{"compound": "HfSe2 monolayer in contact with W(100)", "method": "r²SCAN+rVV10 with HSE06 band edges", "remark": "this method failed a lab check: a barrier's change between two contacts, against spectra", "electron barrier [eV]": 0.224, "hole barrier [eV]": 0.913}
{"compound": "ThN(100) contact to CaO(100)", "method": "r²SCAN+rVV10 with HSE06 band edges", "remark": "this method failed a lab check: a barrier's change between two metals on one substrate", "electron barrier [eV]": 1.03, "hole barrier [eV]": 4.28}
{"compound": "CoAl(110) contact to cubic La2O3(110)", "method": "r²SCAN+rVV10 with HSE06 band edges", "remark": "this method failed a lab check: a barrier's change between two metals on one substrate", "electron barrier [eV]": 1.60, "hole barrier [eV]": 3.31}
{"compound": "TmIn3(110) contact to cubic C(110), lattice match 4", "method": "r²SCAN+rVV10 with HSE06 band edges", "remark": "this method failed a lab check: a barrier's change between two metals on one substrate; 4f levels left out", "electron barrier [eV]": 3.98, "hole barrier [eV]": 1.32}
{"compound": "ZrS3 monolayer in contact with Fe(110)", "method": "r²SCAN+rVV10 with HSE06 band edges", "remark": "the sheet didn't stay whole; this method failed a lab check: a barrier's change between two contacts, against spectra", "electron barrier [eV]": 0.143, "hole barrier [eV]": 1.88}
{"compound": "NiB(010) contact to c-BN(100)", "method": "r²SCAN+rVV10 with HSE06 band edges", "remark": "this method failed a lab check: a barrier's change between two metals on one substrate", "electron barrier [eV]": 4.26, "hole barrier [eV]": 1.53}
{"compound": "Pm-3m PrB6(111) on P3121 GeO2(10-10)", "method": "r²SCAN+rVV10 with HSE06 band edges", "remark": "this method failed a lab check: a barrier's change between two metals on one substrate; 4f levels left out", "electron barrier [eV]": 1.03, "hole barrier [eV]": 4.40}
{"compound": "Nb(110) contact to InPO4(112)", "method": "r²SCAN+rVV10 with HSE06 band edges", "remark": "this method failed a lab check: a barrier's change between two metals on one substrate", "electron barrier [eV]": 0.394, "hole barrier [eV]": 4.13}
{"compound": "KBr(110) with an Al(111) overlayer", "method": "r²SCAN+rVV10 with HSE06 band edges", "electron barrier [eV]": 2.04}
{"compound": "Fm-3m Cu(110) on P21/c SrBiO3(10-1)", "method": "r²SCAN+rVV10 with HSE06 band edges", "remark": "this method failed a lab check: a barrier's change between two metals on one substrate", "electron barrier [eV]": 0.0188, "hole barrier [eV]": 1.07}
{"compound": "AlB2-type YSi2(10-11) contact to AlN(11-20)", "method": "r²SCAN+rVV10 with HSE06 band edges", "remark": "this method failed a lab check: a barrier's change between two metals on one substrate", "electron barrier [eV]": 2.39, "hole barrier [eV]": 3.26}
{"compound": "phosphorene monolayer in contact with Pt3Sn(111)", "method": "r²SCAN+rVV10 with HSE06 band edges", "remark": "the sheet didn't stay whole; this method failed a lab check: a barrier's change between two contacts, against spectra", "electron barrier [eV]": 0.460, "hole barrier [eV]": 1.06}
{"compound": "Pt(111) contact to Cu2CdSiS4(010)", "method": "r²SCAN+rVV10 with HSE06 band edges", "remark": "this method failed a lab check: a barrier's change between two metals on one substrate", "electron barrier [eV]": 1.54, "hole barrier [eV]": 0.820}
{"compound": "P63/mmc Ti3Al(10-10) on F-43m ZnTe(110)", "method": "r²SCAN+rVV10 with HSE06 band edges", "remark": "this method failed a lab check: a barrier's change between two metals on one substrate", "electron barrier [eV]": 0.822, "hole barrier [eV]": 1.21}
{"compound": "V/AlAs(001) metal-semiconductor junction", "method": "r²SCAN with HSE06 band edges", "remark": "this method failed a lab check: a barrier's change between two contacts on one III–V crystal; this method failed a lab check: a barrier's change between two nitrides or other such compounds on Si or Ge", "electron barrier [eV]": 0.955, "hole barrier [eV]": 1.04}
{"compound": "Ag(111) on PbWO4(101) (scheelite structure)", "method": "r²SCAN+rVV10 with HSE06 band edges", "electron barrier [eV]": 1.85}